omega-phase titanium
functional: LDA (VWN)
density of electronic states g(E) within roughly 0.2 eV on either side of the Fermi level: 0.983 states/eV per atom
mean magnitude of the group velocity on the Fermi surface: 2.323 10⁵ m/s

Nb2RhGa (space group Pmmm)
functional: DFT (PBEsol)
density of electronic states g(E) within roughly 0.2 eV on either side of the Fermi level: 0.605 states/eV per atom

TaNbO5 (space group No. 25), Mo_{Nb} defect (site 1 of 2), on 1 of 4 sublattice sites
functional: DFT (PBEsol)
remark: doubtful: it includes the strain energy of another functional's geometry
energy of substitution: 3.10 eV

Ba3Mn2O8 (space group R-3m), neutral O vacancy (5-fold site), 26-atom cell, from the pure elements
functional: r2SCAN meta-GGA
E_f: 3.70 eV

Co2Cu (space group No. 10)
functional: DFT (PBEsol)
density of electronic states g(E) within roughly 0.4 eV on either side of the Fermi level: 1.119 states/eV per atom
spin polarization ratio near the Fermi energy: -67.30 %
maximum atom-resolved spin moment: 1.673 μ_B

Hf4Se5Te3 (space group No. 8), P_{Se} defect (site 3 of 5), 20% P doping
functional: optB86b-vdW
density of electronic states g(E) within roughly 0.4 eV on either side of the Fermi level: 0.297 states/eV per atom

Ti2NbN3 (space group Immm), (001) surface, 18.2 Å film
functional: DFT (PBEsol)
work function Φ: 3.48 eV

magnesium oxide (MgO) (space group No. 225), (0 0 1)-oriented surface, d_slab = 4.3 Å
functional: vdW-DF
valence band maximum below the vacuum level: 5.22 eV
lab value: MgO (Fm-3m): ionisation energy = 6.7 eV (MIES)

PtPdSi2 (space group Pmc21), (010) surface, 18.2 Å film
functional: DFT (PBE)
density of electronic states g(E) within roughly 0.2 eV on either side of the Fermi level: 0.421 states/eV per atom

HfGeSn4N8 (space group No. 6)
functional: SCAN
mixing enthalpy with respect to P21/m GeSn2N4 and P21/m HfSn2N4: 23.00 meV/atom

hexagonal BaVSe3 (space group No. 194)
functional: PET-OMat-S (machine-learned potential)
formation energy per atom: -1.21 eV atom⁻¹

GeSiCSn (space group P3m1), neutral Ge-on-Sn antisite, 36-atom cell, from the pure elements
functional: r2SCAN+rVV10
remark: doubtful: it includes the strain energy of another functional's geometry
E_f: 0.38 eV

HfZrMo4 (space group No. 216), Mo_{Hf}⁰ defect, simulation box of 24 atoms
functional: LDA (VWN)
density of electronic states g(E) within roughly 0.4 eV on either side of the Fermi level: 0.698 states/eV per atom

Hf2Ta3NbC6 (space group Pm), B substituting for C (site 2 of 6), 1 in 12
functional: r2SCAN meta-GGA
energy of substitution: 0.57 eV

Si2GeN4 (space group No. 1), V_{N}⁰ defect (site 9 of 16), 28-atom host supercell, chemical potentials taken from the elemental phases
functional: r2SCAN meta-GGA
E_f: 4.59 eV

indium arsenide (InAs), (110)-oriented film, ≈13 Å thick, As → P substitution at the outermost As sites
functional: DFT (PBEsol)
electron affinity: 4.43 eV